DFT results

vacant O site near the interface of (001)-oriented monoclinic HfO₂ on amorphous SiO₂, site in the amorphous SiO₂ film, 4.6 Å off interface 2, CN = 2 (Si)
functional: HISS
remark: one site in one model; a metastable level in HSE06; the same calculation in HSE06 missed its lab check
trap level Et(+1/0) above EV of monoclinic HfO₂: 1.67 eV